Computed values

transition-state theory on optB88-vdW//r2SCAN+rVV10 (no better than guessing on published processes) gives the initial uptake of bis(ethylcyclopentadienyl)ruthenium after the inhibitor hexanethiol (100 Pa; a full layer wherever it stays) on bare Cu(111) versus methylated amorphous SiO2 (a model of SiOCH), with 2.8 Si-CH3 and 1.4 OH per nm² (precursor at 10 Pa) (remark: r2SCAN+rVV10 missed its lab check on sticking probabilities; first steps on ideal surfaces, not a film's selectivity; one patch of a glass that a learned potential made; the limits are for a further step that takes 1 s or no time; the slab may have a lower form; this approach missed its lab check on selectivity; uptake on Cu(111) is rough; uptake on SiOCH may be too high) a lower bound on log10 of the ratio of uptake rates, Cu(111) to SiOCH, at 150 °C of -50.2 and a maximum log10 ratio of uptake rates, Cu(111) over SiOCH, at 150 °C (upper bound) of -46.6.